r²SCAN on r²SCAN+rVV10 geometries predicts that a C atom (bonded to 2 N, and to Si of the surface) of intact adsorbed 1,3-dimethylimidazol-2-ylidene on SiO2 (amorphous, 4.1 surface OH per nm²) (at a coverage of 0.69/nm²) (remark: one small patch, and a learned potential made the glass; the surface is metastable, as it has a lower form; at best metastable, as a reacted form is lower) has a Bader atomic charge q(C) in the electronic ground state of 0.66 e, a Q_Bader of C (final state, incl. core-hole charge) of -0.21 e and a Bader electrons gained by the adsorbate upon core-hole creation (overestimates the charge transfer) of 0.16.